Calculated properties

When Ir2AgCu3Al2 in R3m (+2% biaxial strain in the (0001) plane, other dimensions held) is calculated with r²SCAN, the average nearest-neighbor distance ⟨d_NN⟩ is 2.525 Å, the shortest Ag–X distance (X in the first shell) is 2.570 Å and the longest center-to-vertex distance in the Ag coordination polyhedron is 2.666 Å. We ran r2SCAN+rVV10 on hexagonal ScB₂N₃ in P6₃/m (constrained to the AlB₂N₃ lattice) and found that its average nearest-neighbor distance ⟨d_NN⟩ is 1.494 Å and its avg. NN distance at the Sc site (3 neighbors) is 1.976 Å.